| compound | symmetry | functional | calculated electronic band gap [eV] |
|---|---|---|---|
| B3 In1 P4 | P-4m2, No. 115 | GGA-PBEsol | 0.00 |